- Te4BiAs3Cl4 (Cm): rVV10 directional harmonic mean hole mass ⟨1/mh*⟩⁻¹ 0.549 m₀, E_mix (ref. TeAsCl and TeBiCl, both P63mc) 7.351 meV atom⁻¹
- AsSeCl (P3m1, #156): mTASK directional harmonic mean hole mass ⟨1/mh*⟩⁻¹ 1.022 m₀